Simulation summary

| Formula | Symmetry | Theory | Result |
|---|---|---|---|
| ordered Hf₁.₅Ti₀.₅InC | P3m1 | r²SCAN | interband ε2 (0.5 eV) 20; interband ε2 (0.75 eV) 23; interband ε2 (1 eV) 27; interband ε2 (1.25 eV) 18; interband ε2 (1.5 eV) 19; interband ε2 (2 eV) 17 |
| SrPd₃Ag₂ | P6/mmm | r²SCAN | interband ε2 (0.5 eV) 14; interband ε2 (0.75 eV) 14; interband ε2 (1 eV) 25; interband ε2 (1.25 eV) 28; interband ε2 (1.5 eV) 27; interband ε2 (2 eV) 17 |
| HfTa₂Rh₅ | Pbam | r²SCAN | interband ε2 (0.5 eV) 68; interband ε2 (0.75 eV) 46; interband ε2 (1 eV) 34; interband ε2 (1.25 eV) 35; interband ε2 (1.5 eV) 32; interband ε2 (2 eV) 28 |
| CaRh₄Ge₆ | I4̄2m | r²SCAN | interband ε2 (0.5 eV) 29; interband ε2 (0.75 eV) 17; interband ε2 (1 eV) 15; interband ε2 (1.25 eV) 12; interband ε2 (1.5 eV) 9.8; interband ε2 (2 eV) 19 |
| NbCoNiZn | F-43m | r²SCAN | interband ε2 (0.5 eV) 16; interband ε2 (0.75 eV) 21; interband ε2 (1 eV) 20; interband ε2 (1.25 eV) 22; interband ε2 (1.5 eV) 29; interband ε2 (2 eV) 33 |
| Ir₃PtGe₄ | Pm | r²SCAN | interband ε2 (0.5 eV) 18; interband ε2 (0.75 eV) 12; interband ε2 (1 eV) 8.2; interband ε2 (1.25 eV) 9.2; interband ε2 (1.5 eV) 11; interband ε2 (2 eV) 17 |
| HfPt₅Ge | P4/mmm | r²SCAN | interband ε2 (0.5 eV) 8.6; interband ε2 (0.75 eV) 14; interband ε2 (1 eV) 15; interband ε2 (1.25 eV) 17; interband ε2 (1.5 eV) 21; interband ε2 (2 eV) 38 |
| K3NaOs2O9 | P63/mmc | r²SCAN | interband ε2 (3 eV) 3.3; interband ε2 (5 eV) 2.4 |
| La₄Zn₃In | R3̄m | r²SCAN | interband ε2 (0.5 eV) 52; interband ε2 (0.75 eV) 32; interband ε2 (1 eV) 34; interband ε2 (1.25 eV) 36; interband ε2 (1.5 eV) 28; interband ε2 (2 eV) 22 |
| Rh₃Zn₄ | R3̄ | r²SCAN | interband ε2 (3 eV) 11; interband ε2 (5 eV) 7.3 |
| TiPd6Cu2 | C2/m | r²SCAN | interband ε2 (0.5 eV) 84; interband ε2 (0.75 eV) 56; interband ε2 (1 eV) 54; interband ε2 (1.25 eV) 47; interband ε2 (1.5 eV) 41; interband ε2 (2 eV) 26 |
| WPt₆Cu₅ | Cmmm | r²SCAN | interband ε2 (0.5 eV) 66; interband ε2 (0.75 eV) 49; interband ε2 (1 eV) 44; interband ε2 (1.25 eV) 45; interband ε2 (1.5 eV) 42; interband ε2 (2 eV) 34 |